Computed values

amorphous InGaZnO4 (cooled at 270 K/ps), Ga atom (neighbours O at 1.85, 1.85, 1.90 and 1.90 Å; nearest metal Zn at 2.87 Å; 2.46 Å from the defect) at interstitial H (charge +1; as a hydroxyl; nearest metals Zn at 2.3 Å, Zn at 2.4 Å, Ga at 2.5 Å, Ga at 2.8 Å and In at 3.2 Å) by HSE06 on r2SCAN geometries (remark: such values missed their lab check; a learned potential made the glass; the sign means little, as η is near 1) -> ⁷¹Ga quadrupole coupling C_Q (eQV_zz/h) 7.1 MHz, electric-field-gradient (EFG) asymmetry η 0.98